First-principles data

compound & symmetry & functional & result \\
\hline
DyPdBi & F-43m & DFT-r2SCAN & elastic constant (C11) 142 GPa; elastic constant (C12) 61.9 GPa; elastic constant (C44) 44.6 GPa \\
C8H12Cl2CuN6 & P21/c, no. 14 & r²SCAN+rVV10 & elastic constant (C11) 40.0 GPa; elastic constant (C12) 15.9 GPa; elastic constant (C13) 14.5 GPa; elastic constant (C22) 27.2 GPa; elastic constant (C23) 11.1 GPa; elastic constant (C33) 14.7 GPa \\
La3Sc5 & Cmmm, no. 65 & DFT-r2SCAN & elastic constant (C44) 32.3 GPa; elastic constant (C55) 42.3 GPa; elastic constant (C66) 41.2 GPa \\
Mg2AgGa2Al2 & C2/m, no. 12 & DFT-r2SCAN & elastic constant (C46) 1.7 GPa \\
MgFeSn2O6 & P1, no. 1 & r²SCAN+U & elastic constant (C44) 41.8 GPa; elastic constant (C55) 62.9 GPa; elastic constant (C66) 82.6 GPa; elastic constant (C14) 0.9 GPa; elastic constant (C15) 0.1 GPa; elastic constant (C16) 1.8 GPa \\
GeAsSe & Pnna & r²SCAN+rVV10 & elastic constant (C11) 71.7 GPa; elastic constant (C12) 38.8 GPa; elastic constant (C13) 14.7 GPa; elastic constant (C22) 73.3 GPa; elastic constant (C23) 10.3 GPa; elastic constant (C33) 25.5 GPa \\
BaPd2Au & R-3m, no. 166 & DFT-r2SCAN & elastic constant (C11) 136 GPa; elastic constant (C12) 71.6 GPa; elastic constant (C13) 61.7 GPa; elastic constant (C33) 155 GPa; elastic constant (C44) 28.5 GPa; elastic constant (C14) 6.7 GPa \\
Ti5Ga2C3 & R-3m & DFT-r2SCAN & elastic constant (C11) 360 GPa; elastic constant (C12) 78.9 GPa; elastic constant (C13) 72.5 GPa; elastic constant (C33) 305 GPa; elastic constant (C44) 120 GPa; elastic constant (C14) 1.1 GPa \\